DFT results

We ran r2SCAN on HSE06 geometries on interstitial Ge in zinc-blende SiGe (space group F-43m) (an ordered alloy, charge +1, spin 1/2, about Cs symmetry) (remark: this charge is never the stable one) and found that its net spin on all the Ge atoms is 0.34 electrons and its net spin on all the Si atoms is 0.66 electrons.